At the PET-OMAD-S (machine-learned potential) level, intermetallic Ca3Au2AgTl3 (#189) shows a V/N of 23.6 Å³/atom.

At the PBEsol level, Nb6C5N (#162) (-1.5% (0001) biaxial strain) shows a V/N of 10.7 Å³/atom.